Calculated properties

[transition-state theory on HSE06-D3(BJ)//r²SCAN+rVV10] a-SiO2 with an OH site density of 4.1 sites/nm², reaction O-H* + HfCp2Cl2 → O-Hf(C5H5)2Cl* + HCl (HfCp2Cl2 = dichlorobis(cyclopentadienyl)hafnium) at a full inhibitor layer of acetic acid (bound by AcOH + OH* → C2H3O2* + H2O; 3.4 per nm²), in-plane cell area 1.45 nm², pressure of the gas 10 Pa (remark: not checked against measurements; a spectator ligand has slipped on or left its metal; an unconfirmed saddle; one patch of a glass that a learned potential made; the slab has a lower form; with estimated vibrations): common logarithm of the forward reaction rate coefficient (per second, from the adsorbed state) at 250 °C = -16.9